transition-state theory on r2SCAN+rVV10 run on clean TiN(100), tricarbonyl(cycloheptatriene)molybdenum adsorbed on a full inhibitor layer of acetylacetone (enol) (bound by Hacac → C5H7O2* + ½ H2; 3.4 per nm²), simulation cell cross-section 1.78 nm² (remark: not checked against measurements; its electronic state is in doubt; with estimated vibrations) finished: Arrhenius activation energy of molecular desorption (250 °C) = 0.51 eV, log10 of the prefactor of molecular desorption in s⁻¹ (250 °C) = 17.9, log10 of the rate constant of molecular desorption in s⁻¹ (150 °C) = 11.8, log10 of the rate constant of molecular desorption in s⁻¹ (250 °C) = 13.0